DFT results

- half-Heusler MgPtSb [No. 216]: r²SCAN density ρ 9.091 g/cc, nearest-neighbor distance averaged over all atoms 2.725 angstrom, lattice parameter a 6.293 angstrom, mean distance between the antimony site and the 4 closest atoms 2.725 angstrom; vs experimental value: a = 6.263 Å (filled zincblende type)
- Sc<sub>2</sub>IrAg [No. 225]: LDA atomic volume 17 Å3/atom
- Mg<sub>6</sub>CuGa<sub>2</sub> [No. 189]: PET-OMat-S (machine-learned potential) atomic volume 19 Å3/atom
- LaNiSb<sub>2</sub> [No. 129]: GGA-PBEsol density of electronic states g(E) within roughly 0.2 eV on either side of the Fermi level 0.676 states/eV per atom